Simulation summary

* ZrO₂ in P4₂/nmc, (100) slab, 5.4 Å thick film: PBE ionization potential 4.74 eV
* Sn₂PbSeTe₂ in P3m1, (11-20) slab, 8.8 Å thick film: RPBE ionization potential 4.41 eV
* MgO, (001) slab, 17.0 Å thick film: PBE+D3(BJ) ionization potential 5.24 eV; vs measured: MgO (Fm-3m): ionisation energy 6.7 eV (MIES)
* WC-type ZrTe, (11-20) slab, 7.6 Å thick film: PBE ionization potential 3.80 eV
* SnSSe in Cm, 2D form, 1 layer thick: vdW-DF-C09 (remark: doubtful) ionization potential 6.20 eV
* LiAlF4 in P-43m, (110) surface, 11.7 Å film: vdW-DF-cx ionization potential 9.52 eV
* ZrPtSi in F-43m, (110) slab, 10.7 Å thick film: PBEsol ionization potential 3.89 eV
* ordered Sn₀.₅Si₀.₅O₂ in Pmn2₁, (100) slab, 8.9 Å thick film: PBEsol ionization potential 6.41 eV
* NaNbCl₆ in P2₁/c, 2D form, 1 layer thick: r2SCAN+D3(BJ) ionization potential 8.00 eV
* ordered InSe₀.₅S₀.₅ in P-3m1, 2D form, 1 layer thick: r2SCAN+D4 (remark: doubtful) ionization potential 6.40 eV
* chalcopyrite MgSnAs2 in I-42d, (110) surface, 4.3 Å film: HSE06@PBE ionization potential 5.82 eV
* WAlN₂ in P3m1, (11-20) slab, 5.9 Å thick film: PBEsol ionization potential 3.89 eV
* wurtzite InAs, (10-10) slab, 7.4 Å thick film: r2SCAN ionization potential 5.14 eV; vs measured: InAs (F-43m): ionisation energy 5.42 eV
* ordered Ga₀.₆Al₀.₄As in Imm2, (100) slab, 6.1 Å thick film: PBE0@PBE ionization potential 5.89 eV
* Si₃H, 2D form, F substitution at the outermost H sites: PBEsol ionization potential 6.58 eV
* KO₃Br in R3m, (11-20) slab, 14.8 Å thick film: r2SCAN ionization potential 6.69 eV
* HfTiO4 in C2/m, (100) surface, 18.1 Å film: WC ionization potential 7.04 eV
* GeSiCSn in R3m, (11-20) surface, 7.5 Å film: BLYP ionization potential 4.12 eV
* Bi₂O₂Se in I4/mmm, (100) slab, 3.9 Å thick film: PBE ionization potential 5.16 eV; vs measured: Bi2O2Se (I4/mmm): ionisation energy 5.1 eV (n-type, valence band level)
* Sb₃GaSe₂Te₄, 2D form: PBE (remark: doubtful) ionization potential 4.76 eV
* BP, (110) film, about 8 Å thick, with As for the outermost P: LDA ionization potential 5.42 eV
* MnHgSeTe in P3m1, (11-20) surface, 6.6 Å film: PBEsol (remark: not the ground state) ionization potential 4.80 eV
* In₂SiS in R3m, (11-20) slab, 4.3 Å thick film: r2SCAN+rVV10 ionization potential 5.38 eV
* CdHgZnS₃ in P3m1, (11-20) slab, 4.1 Å thick film: HSE06@PBE ionization potential 6.62 eV